DFT results

BaSn2O3 in C2 by r2SCAN => ε_inf 4.98, ε_ionic 8.25, refractive index (RI) 2.23, birefringence 0.039, reflectance in the transparent region below the gap 0.145, electronic polarizability 17.4 Å³ per formula unit